formula	space group	system	functional	remark	result
amorphous Ga-Zn oxide (Ga:Zn = 1:2)	-	Ga atom (neighbours O at 1.81, 1.84 and 1.94 Å; H at 1.58 Å; nearest metal Ga at 2.85 Å; 1.58 Å from the defect) at an O vacancy holding one H (charge -1; as H on metal; the missing O was bonded to 2 Ga and 1 Zn; nearest metals Zn at 1.8 Å, Ga at 1.9 Å, Ga at 2.1 Å, Zn at 2.7 Å and Ga at 3.4 Å)	LAK on r2SCAN geometries	such values missed their lab check; a learned potential made the glass; metals trap two of the electrons, and in HSE06 such forms are almost never as stable as charge +1	C_Q(⁷¹Ga) 27.2 MHz; electric field gradient asymmetry parameter 0.46
a-In2O3	-	In atom (bonded to 6 O; 3.83 Å from the defect) at interstitial H (charge -1; as a hydroxyl; nearest metals In at 2.7 Å, In at 2.8 Å, In at 2.9 Å, In at 3.2 Å and In at 3.7 Å)	LAK on r2SCAN geometries	such values missed their lab check, which had only other elements; a learned potential made the glass; metals trap two of the electrons, and in HSE06 such forms are almost never as stable as charge +1; the sign means little, as η is near 1	¹¹⁵In C_Q 238 MHz
gas-phase protolysis Ir(EtCp)(CO)2 + HCl → IrCl(CO)2 + EtCpH	-	EtCpH: 1-ethylcyclopentadiene	transition-state theory with Eckart tunneling on ωB97M-V//ωB97X-D3(BJ)	this method missed its lab check on rates; a lower saddle may exist	log10 of the per-collision reaction probability at 100 °C in the high-pressure limit -21.6; log10 of the per-collision reaction probability at 200 °C in the high-pressure limit -18.0; log10 of the per-collision reaction probability at 300 °C in the high-pressure limit -15.6; log10 of the per-collision reaction probability at 400 °C in the high-pressure limit -14.0
bare Mo(110) surface	-	Si atom (bonded to 2 H, and to 4 Mo of the surface) of intact adsorbed SiH2, coverage 0.89 per nm²	RPBE ΔSCF on r2SCAN+rVV10 geometries	not checked against measurements; at best metastable, as a reacted form is lower	E_B(Si 2p3/2) + Φ(adsorbate-free surface) − E_B(Si 2p3/2 of Si bonded to 2 H in gas-phase SiH2) -4.66 eV
the aqueous cleavage of the Ge-O bond of Ge(OH)3-OH by water	-	3 further explicit waters, in pure water, associative path	r2SCAN-D4/SMD//B3LYP-D4	this method missed its lab check	free energy of the pre-reaction complex with respect to the isolated reactants at 25 °C 8.6 kJ mol⁻¹; ΔG of TS1 for Ge-O bond formation at 25 °C with respect to the separate reactants 29.1 kJ mol⁻¹; G(first intermediate, adduct) − G(separated reactants) at 25 °C 24.4 kJ mol⁻¹; relative free energy at 25 °C of the adduct formed as the second intermediate, with the sum of the isolated reactants set to zero 44.1 kJ mol⁻¹; free energy of adduct intermediate IM3 with respect to the isolated reactants at 25 °C 25.9 kJ mol⁻¹; relative Gibbs energy of the post-reaction complex (25 °C, separated reactants as zero) 6.3 kJ mol⁻¹
gas-phase silylation WH2Cp2 + SiHCl3 → WH(SiCl3)Cp2 + H2	-	-	PBE0-D3(BJ)//ωB97X-D3(BJ)	not checked against measurements	ΔH‡ (298 K, singlet path, vs. separated reactants) 144.3 kJ mol⁻¹
alpha-Al2O3	R-3c	F on O's site next to Ge on Al's site, charge +1, spin 1/2, about C1 symmetry, nucleus: O with 3 Al at 1.85 to 1.99 Å and 1 Ge at 1.89 Å, 1.89 Å from the atom with the most spin	DD-PBE0 on HSE06 geometries	this charge is never the stable one	¹⁷O isotropic hyperfine coupling constant -97.5 MHz; axial component of the ¹⁷O hyperfine tensor, (A∥ − A_iso)/2 -19.0 MHz; eQV_zz/h at the ¹⁷O nucleus 3.30 MHz; local spin population from Voronoi analysis 0.110 electrons
β-Si3N4 (0001) surface with NH2 and NH densities of 6.0 and 6.0 nm⁻², respectively	-	reaction N-H* + Fe(iPr-amd)2 → N-Fe(iPr-amd)* + HiPr-amd (first ligand exchange; iPr-amd = N,N'-diisopropylacetamidinato), 1.50 nm² cell	ωB97M-V//r2SCAN+rVV10	not checked against measurements	binding energy before reaction (negative if bound) -1.06 eV; energy change on going from the separated reactants to the separated products 0.20 eV; energy of reaction from isolated reactants to isolated products, at the best site identified -0.19 eV; energy change from separated reactants to products still adsorbed on the surface -0.81 eV; product desorption energy 1.00 eV
surface-fluorinated rutile-type SnO2(110) with an areal F density of 9.3 nm⁻²	-	reaction Sn(OCH3)2* + F* + CH3OH(g) → Sn(OCH3)3* + HF(g) at a top Sn atom (originally bonded to 5 O and 1 F), 1.29 nm² cell	rev-vdW-DF2//r2SCAN+rVV10	not checked against measurements; a state may be metastable; sensitive to the slab's thickness; the last uptake includes an O atom's return to its site	reaction energy of the ligand's uptake 0.79 eV
gaseous ScH(OiPr)2	-	name: hydridodiisopropoxoscandium	ωB97X-D3(BJ)	-	Sc–H distance (center to ligand) 1.861 angstrom; Sc–O distance (center to ligand) 1.859 angstrom; ∠H–Sc–O 119 °; oxygen–scandium–oxygen angle 122 °
monoclinic ZrO2	No. 14	nitrogen–gallium defect pair (N_O–Ga_Zr), charge -1, spin 1/2, on the O site with 3 Zr at a mean 2.09 Å, about C1 symmetry, nucleus: Zr with 6 O at 2.05 to 2.30 Å and 1 N at 2.21 Å, 2.21 Å from the atom with the most spin	PBEsol on HSE06 geometries	this charge is never the stable one; the isotropic part is numerically unsure by about 3 MHz; the isotropic part lacks core polarization	⁹¹Zr isotropic hyperfine coupling constant 12.7 MHz
Mo3Si	Pm-3n	Cr3Si-type structure, in shear on (001) along [010], other stresses relaxed	r2SCAN	-	strain normal to the shear plane at 1.4% shear strain 0.0 %; strain normal to the shear plane at 3.5% shear strain 0.0 %; strain normal to the shear plane at 7% shear strain 0.2 %; strain normal to the shear plane at 10.5% shear strain 0.4 %; strain normal to the shear plane at 14% shear strain 0.8 %; strain normal to the shear plane at 17.5% shear strain 1.2 %
C on O's site with added H near the interface of amorphous Al2O3 on amorphous InGaZnO4	-	0.1 Å into the amorphous InGaZnO4 from interface 2	HISS	one site in one model; includes a wider rearrangement of the stack; an unsure charge correction; its depth differs with its charge; not checked against measurements	energy released on binding a free H atom, with the defect in charge state +4 both before and after 1.76 eV; energy released on binding a free H atom, with the defect in charge state +2 both before and after 2.25 eV
cubic SrTiO3 (Pm-3m) with a 6.25% Hf fraction on the Ti sublattice (1.0×10²¹ cm⁻³)	-	periodic array of neutral dopants, at the undoped r2SCAN lattice, no spin-orbit coupling	r2SCAN	not checked against measurements; forms that distort the whole host were lower	v_doped/v_undoped (conduction band velocity, supercell folding corrected, at the filling level for one electron per dopant) 1; retained spectral weight (unfolded conduction band, at the level for 1 electron/dopant) 80 %; Hf-projected weight of the conduction band at the E_F expected for one electron per dopant 1.2 %; fraction of the conduction band on the replaced host atom prior to doping, at the filling level for one electron per dopant 6.1 %
MgO	Fm-3m	B on Mg's site next to B on Mg's site, charge -1, spin 1/2, about C2v symmetry, nucleus: O with 5 Mg at 1.91 to 2.06 Å, 2.54 Å from the atom with the most spin, mean of 2 alike	HSE06	-	¹⁷O isotropic hyperfine coupling constant -103 MHz; axial component of the ¹⁷O hyperfine tensor, (A∥ − A_iso)/2 -12.2 MHz; eQV_zz/h at the ¹⁷O nucleus 2.24 MHz; asymmetry parameter η 0.35; local spin population from Voronoi analysis 0.081 electrons; local s-channel spin population (PAW-sphere projection) 0.011 electrons
cleavage of the Si–O bond in Si(CH3)(OH)2-OSiH3, a molecular model of low-k organosilicate glass, by the OH⁻ ion in water	-	1 further explicit water, etchant at 1 mol/L, associative path	PBE0-D3(BJ)/SMD//B3LYP-D4	this method missed its lab check; the change with temperature is unreliable; with so few waters the barrier may be far off	base-10 logarithm of the per-bond Eyring rate in s⁻¹ at 80 °C and an etchant concentration of 1 mol L⁻¹ 4.1